DFT results

When the reaction HCN* → CN* + H* on Si-terminated PtSi(011) (axes b < a < c) is calculated with optB88-vdW//rev-vdW-DF2 (remark: the same calculation in rev-vdW-DF2 missed its lab check; the saddle is mainly another motion than the bond's breaking), the activation barrier relative to the adsorbed reactant is 0.79 eV and the transition-state level on the energy profile, with the gas-phase reactant as zero is -0.35 eV. We ran harmonic transition-state theory on RPBE//rev-vdW-DF2 on *MoF2 → *MoF + *F on Mo(110) predosed with oxygen to 6.2 atoms nm⁻² (supercell area of 1.12 nm²) (remark: the layer rearranges into a higher form than its reference, and a lower one may exist) and found that its decadic logarithm of the forward rate coefficient in s⁻¹ at 200 °C is 9.6, its decadic logarithm of the forward rate coefficient in s⁻¹ at 300 °C is 10.2, its decadic logarithm of the forward rate coefficient in s⁻¹ at 400 °C is 10.6 and its log10 of the backward rate constant in site⁻¹ s⁻¹ at 300 °C and unit coverages is 10.4. When Sc-doped wurtzite GaN with Sc on 25% of cation sites ((0001) thin film under +3% biaxial strain, one quasirandom Ga36Sc12N48 supercell, monodomain state) is calculated with DFT (PBEsol) (remark: the same calculation in r2SCAN+rVV10 missed its lab check), the effective thin-film piezoelectric coefficient d33,f (substrate-clamped, along the surface normal) is 12.07 pm/V. We ran ωB97M-V//r2SCAN+rVV10 on the reaction O-H* + MoO2Cl2 → O-MoO2Cl* + HCl at a full inhibitor layer of 1,2-ethanedithiol (bound by ethanedithiol + OH* → C2H5S2* + H2O; 2.7 per nm²), less one molecule per cell, on amorphous Al2O3 with 7.2 OH per nm² (1.11 nm² cell) (remark: not checked against measurements; one patch of a glass that a learned potential made; the slab has a lower form) and found that its saddle-point energy relative to the isolated reactants is -0.23 eV, its activation energy E_a referenced to the adsorbed state is 1.18 eV, its reaction energy before product desorption, relative to the separated reactants is -0.89 eV and its reaction energy between isolated reactants and isolated products is -0.42 eV.